First-principles data

crystal & case & theory & remark & AIE [eV] \\
\hline
gaseous SeMe(NiPr2) & name: (diisopropylamido)(methyl)selenium & PBE0-D3(BJ)//ωB97X-D3(BJ) & not checked against measurements; the ion is at best metastable & 6.85 \\
gaseous BMe(NiPr2) & name: (diisopropylamido)(methyl)boron & ωB97M-V//ωB97X-D3(BJ) & not checked against measurements & 5.06 \\